* F-modified Cl-Si(111) (originally one Cl on each top Si, 7.8 F/nm² in place of Cl), recoil ejection of SiF from the surface, outward momentum normal to the surface imparted to the entire SiF moiety, attached via 3 Si–Si bonds with its Si lying 1.61 Å beneath the topmost atom, 1.15 nm² simulation cell, 0 K: r2SCAN (remark: this method missed its lab check on differences between elements' cohesive energies) frozen-atom removal energy (to take neutral SiF far away with every atom frozen) 6.08 eV
* initially adsorbate-free TiN(100) slab with Cl added at an areal density of 2.8 nm⁻², recoil ejection of Cl from the surface, chlorine at the very top of the slab, attached through 1 Cl–Ti bond, recoiling perpendicularly outward, 0 K, 0.71 nm² cell: RPBE on r2SCAN geometries (remark: not checked against measurements) frozen-atom removal energy (to take neutral Cl far away with every atom frozen) 3.97 eV
* adsorbate-free monoclinic HfO2(-111), recoil ejection of O from the surface, O sitting 0.46 Å below the top atom, 3-fold coordinated to substrate Hf, kicked straight out along the normal, lateral cell area 1.31 nm², 0 K: HSE06 on r2SCAN geometries (remark: not checked against measurements) frozen-atom removal energy (to take neutral O far away with every atom frozen) 9.36 eV
* Cl:Si0.5Ge0.5(100)-2×1 with one terminal Cl on each of the two atoms of every dimer, recoil ejection of GeCl from the surface, kick along the outward normal to the group GeCl as a whole, which has 2 Ge-Ge and 1 Ge-Si bonds to the surface and whose Ge lies 2.05 Å below the highest atom, 1.22 nm² cell at 0 K: HSE06 on r2SCAN geometries (remark: not checked against measurements) frozen-atom removal energy (to take neutral GeCl far away with every atom frozen) 5.11 eV